Computed values

With r2SCAN + defect scattering theory, we obtain for Al3Sc [Pm-3m] (remark: not checked against measurements; this defect holds the excess only above a site fraction of about 1e-08 at 400 °C) a ρ0 per at.% excess Sc (dilute limit, Sc_Al antisites) of 14.7 micro-ohm cm.